r²SCAN predicts that La4Ge5Si2 (space group P2/m) has a lightness in the CIE L*a*b* color space of 76, an a* (CIELAB colour) of 3, a CIELAB b* of 4 and a CIE 1976 a,b chroma of 5. r²SCAN+rVV10 gives RhY4Te2S (space group P2/m) a formation energy per atom of -1.55 eV atom⁻¹.